Simulation summary

When monoclinic PdPtSeBr$_2$ (Cm) (temperature: 300, bands: hse06, carriers: electrons, doping: 19) is calculated with derived from HSE06 and from r2SCAN's bands fitted to HSE06's (with spin-orbit coupling), the calculated band gap with spin-orbit coupling is 1.44 eV.
We ran DFT (r2SCAN) on BaZnSn3 (I4mm) and found that its phonon-limited resistivity at 300 K along the best direction in r2SCAN is 15.27 μΩ cm, its ratio of the highest to the lowest resistivity by direction in r2SCAN is 9.18, its phonon-limited resistivity at 77 K by Ziman's formula in r2SCAN is 4.82 μΩ cm, its rise of the phonon-limited resistivity with temperature at 300 K in r2SCAN is 0.34 % per K, its Drude lifetime of the electrons at 300 K in r2SCAN is 6.8 fs and its plasma energy in r2SCAN is 5.74 eV.
We ran r2SCAN+rVV10 on triclinic CaTaVO$_6$ (P1) and found that its density is 5.31 g/cm³, its energy above competing phases is 41 meV/atom and its cohesive energy is 6.67 eV/atom.
When SrSnAs (P4/nmm) is calculated with DFT (r2SCAN), the phonon-limited resistivity at 300 K along the best direction is 43.39 μΩ cm, the ratio of the highest to the lowest resistivity by direction is 4.25, the phonon-limited resistivity at 77 K by Ziman's formula in r2SCAN is 13.13 μΩ cm, the rise of the phonon-limited resistivity with temperature at 300 K in r2SCAN is 0.34 % per K, the Drude lifetime of the electrons at 300 K in r2SCAN is 5.2 fs and the plasma energy in r2SCAN is 4.00 eV.